According to r2SCAN+rVV10, a-B₁₅.₈Si₁₅Al₄.₁Zn₂.₆O₆₂.₅ (remark: a learned potential made the glass) has a longitudinal speed of sound of 4.87 km/s and a shear sound velocity of 2.92 km/s. According to r2SCAN+rVV10, a-Si₃₀.₄B₉.₆O₃₀N₃₀ (remark: a learned potential made the glass) has a longitudinal speed of sound of 8.27 km/s and a shear sound velocity of 4.76 km/s.